DFT results

Within HISS, As1 Ga2 In1 N2 (P3m1) is found to have a density of states N(E) averaged over approximately E_F ± 0.2 eV of 0.052 states/eV per atom.

Al1 Ba1 Sr2 (P4mm) was studied in MS1, where its density of states N(E) averaged over approximately E_F ± 0.2 eV equals 0.694 states/eV per atom and its average Fermi velocity equals 3.409 10⁵ m/s.